{"compound": "AgIn3", "space_group": "P6_3/mmc", "system": "point defect Mn_Ag, 1-in-6 replacement", "method": "DFT (PBEsol)", "lattice parameter a [Å]": 8.979, "cell length c [Å]": 2.969, "doped-site bond distance d_avg, averaged over the 8 nearest neighbours [Å]": 2.854, "change in cell volume per atom [%]": -0.470}